Simulation summary

According to r2SCAN+rVV10, a freestanding (100)-oriented Hf0.5Zr0.5O2 thin film 6 cation layers thick, cut from the ferroelectric orthorhombic Pca2_1 phase (polar axis: c, ordering: alternate Hf and Zr planes, adsorbate loading per face: 3 H2O per 26 Å²) (remark: not checked against measurements; some molecules are loosely bound and turn easily; sensitive to the arrangement of H; the k-mesh can miss a band edge) has an electron affinity E_vac − EC (bulk EC, surface with positive bound polarization charge) of 0.77 eV and a χ (bulk CBM, P⁻ surface) of 2.07 eV. According to r2SCAN+rVV10, a freestanding (111)-oriented HfO2 thin film 5 cation layers thick, cut from the ferroelectric orthorhombic Pca2_1 phase (polar axis [001], (1×2) surface cell of 90 Å² with 3 × (F⁻ adsorbed on the P+ surface, F substituted for O on the P− surface)) (remark: not checked against measurements; the k-mesh can miss a band edge) has an electron affinity E_vac − EC (bulk EC, surface with positive bound polarization charge) of 2.38 eV and a χ (bulk CBM, P⁻ surface) of 1.66 eV. At the one-shot HSE06 on r2SCAN+rVV10 orbitals and geometries level, an isolated MgO(110) slab of 10 cation planes built from the B1 (Fm-3m) phase (2×2 lateral supercell (A = 50 Å²), top and bottom surfaces each carrying 1 NH3) (remark: not checked against measurements; sensitive to the arrangement of H; the k-mesh can miss a band edge) shows an Eea relative to the bulk conduction-band edge (mean of both sides) of -0.06 eV. At the r2SCAN+rVV10 level, a free-standing (101) film of 4 cation layers cut from anatase (I41/amd) TiO2 (at +2% biaxial strain, bare) (remark: not checked against measurements; the k-mesh can miss a band edge) shows an Eea relative to the bulk conduction-band edge (mean of both sides) of 5.25 eV.